DFT-r2SCAN gives ordered Mg₀.₂Zn₀.₈Pt₃ (P4/mmm, #123) an ε1 at 633 nm of -5.9 and an imaginary part of the dielectric function at 633 nm of 26.

DFT-r2SCAN predicts that Cu₃AsS (P2₁/m, #11) has an ε1 at 633 nm of -5.0 and an imaginary part of the dielectric function at 633 nm of 4.4.

r2SCAN+rVV10 gives A7 P (R-3m) an ε1 at 633 nm of 6.4 and an imaginary part of the dielectric function at 633 nm of 38.

DFT-r2SCAN predicts that Nb2PtBe2 (P4/mbm) has an ε1 at 633 nm of 5.3 and an imaginary part of the dielectric function at 633 nm of 28.